DFT results

Task: estimate the DFT-PBEsol result for a neutral Co vacancy in TiRhCo4 (space group F-43m) (24-atom cell) (remark: doubtful).
Answer: electronic density of states near the Fermi level (within about 0.4 eV) 1.231 states/eV per atom, spin polarization near the Fermi level -52.29 %, total spin moment per cell 22.41 μB and largest local spin magnetic moment μ<sub>spin</sub> 1.576 μB

Q: What does DFT-HSE06 give for the (010) surface of InGaAl3Sb5 (space group Imm2) (8.8 Å film)?
A: The mean nearest-neighbor separation is 2.672 angstrom, the film thickness (nucleus to nucleus) is 7.329 angstrom and the closest atom–atom distance is 2.635 angstrom.